{"formula": "perovskite KTaO3 with 6 Nb for Ta in 8 formula units", "case": "one quasi-random cell, stress-free, space group Cm", "xc": "r²SCAN+rVV10", "remark": "not checked against measurements; one mode may be slightly unstable", "relative contribution of O orbitals to the VB edge": 1, "normalized projection of the CBM onto Nb atoms": 0.70, "normalized projection of the CBM onto Ta atoms": 0.17, "normalized projection of the CBM onto O atoms": 0.11}